Computed values

vdW-DF3-opt2 predicts that a two-dimensional crystal of Sn2SeTe (biaxially strained in plane by +1%) has a conduction band minimum below the vacuum level of 3.61 eV.
LDA predicts that a sheet of SnS2 (+2% biaxial strain in its plane) has a conduction band minimum below the vacuum level of 5.51 eV.
r2SCAN gives a two-dimensional crystal of GaB3N2P2 (-2% in-plane uniaxial strain perpendicular to the shortest lattice vector) a conduction band minimum below the vacuum level of 3.47 eV.
HSE06 gives a two-dimensional crystal of B2NSb a conduction band minimum below the vacuum level of 4.11 eV.
LDA gives a two-dimensional crystal of Ga4TeSeS2 (-0.75% uniaxial strain along the shortest lattice vector) (remark: doubtful) a conduction band minimum below the vacuum level of 4.13 eV.
PBEsol gives a two-dimensional crystal of scandium chloride ScCl3 a conduction band minimum below the vacuum level of 4.24 eV.
rev-vdW-DF2 gives a sheet of CrPS4 a conduction band minimum below the vacuum level of 5.19 eV.
PBEsol+D3 predicts that a sheet of Sb2S3 (-1.6% uniaxial strain along a shortest lattice vector) has a conduction band minimum below the vacuum level of 4.12 eV.
HSEsol predicts that a sheet of C3NH5I (on the lattice of C3NH5Br) has a conduction band minimum below the vacuum level of 2.42 eV.
PBE0@PBE predicts that a two-dimensional crystal of indium selenide InSe (+1.6% uniaxial strain along the shortest lattice vector) has a conduction band minimum below the vacuum level of 3.96 eV.
r2SCAN predicts that a sheet of Sn3S4Se2 (+3% biaxial strain in its plane) has a conduction band minimum below the vacuum level of 5.33 eV.
WC gives a two-dimensional crystal of Sn2SSe (biaxially strained in plane by +0.75%) a conduction band minimum below the vacuum level of 3.42 eV.
r2SCAN gives a two-dimensional crystal of BiOI (biaxially strained in plane by +1.5%) a conduction band minimum below the vacuum level of 4.95 eV.
PBEsol+U+D3(BJ) gives a two-dimensional crystal of NpTeO5 a conduction band minimum below the vacuum level of 4.72 eV.
PBEsol gives a two-dimensional crystal of Hg6TeS3Se2 (biaxially strained in plane by +0.8%) (remark: doubtful) a conduction band minimum below the vacuum level of 4.92 eV.
r2SCAN predicts that a two-dimensional crystal of SnGeS3 has a conduction band minimum below the vacuum level of 3.58 eV.
LDA+SOC predicts that a two-dimensional crystal of In2SeS (remark: doubtful) has a conduction band minimum below the vacuum level of 4.77 eV.
HSE06@PBE predicts that a two-dimensional crystal of Ge3TeSeS4 (remark: doubtful) has a conduction band minimum below the vacuum level of 5.35 eV.
LAK predicts that a sheet of AgF (+2% biaxial strain in its plane) has a conduction band minimum below the vacuum level of 4.80 eV.
PBEsol predicts that a two-dimensional crystal of ScSb3Se4Te2 (in-plane uniaxial ε = +3%, ⊥ shortest lattice translation, other dimensions kept constant) (remark: doubtful) has a conduction band minimum below the vacuum level of 4.91 eV.
PBEsol+U gives a two-dimensional crystal of CrOCl (-0.5% in-plane uniaxial strain perpendicular to the shortest lattice vector) a conduction band minimum below the vacuum level of 5.09 eV.
MGGAC predicts that a two-dimensional crystal of USbAsO6 (biaxially strained in plane by +1%) (remark: doubtful) has a conduction band minimum below the vacuum level of 4.82 eV.
PBEsol predicts that a two-dimensional crystal of bismuth telluride Bi2Te3 has a conduction band minimum below the vacuum level of 4.22 eV.
HISS predicts that a sheet of WMo2S6 (+3% biaxial strain in its plane) has a conduction band minimum below the vacuum level of 4.92 eV.
HSE06 gives a two-dimensional crystal of GeBiSbTe4 (biaxially strained in plane by +2.4%) (remark: doubtful) a conduction band minimum below the vacuum level of 5.21 eV.
r2SCAN gives a two-dimensional crystal of As5P (remark: doubtful: it relaxed to a cell whose proportions differ from the given one's by over 8%) a conduction band minimum below the vacuum level of 3.79 eV.
HSE06 gives a two-dimensional crystal of hafnium zirconium selenide Hf4ZrSe10 (biaxially strained in plane by +1.5%) a conduction band minimum below the vacuum level of 4.79 eV.
HSE06@PBE gives a two-dimensional crystal of SnSSe (remark: doubtful) a conduction band minimum below the vacuum level of 5.18 eV.
HISS gives a two-dimensional crystal of NpSO5 (biaxially strained in plane by +1.2%) a conduction band minimum below the vacuum level of 4.86 eV.